At the DFT (r2SCAN) level, the Pt_In defect in zinc-blende InP (F-43m, #216) (net magnetization 2 μB (q = +1), 3 μB (q = 0)) (remark: the spin is unsure) shows a mass-weighted displacement ΔQ between the charge states (+1/0) of 1.95 amu^½ Å and a largest displacement of an atom between the charge states (+1/0) of 0.08 Å.
According to DFT (r2SCAN), Ga on Hf's site at the I2 stacking fault on (0001) in Hf (P63/mmc) (remark: not checked against measurements) has a segregation energy (on the site nearest the fault plane, negative if bound) of -0.278 eV.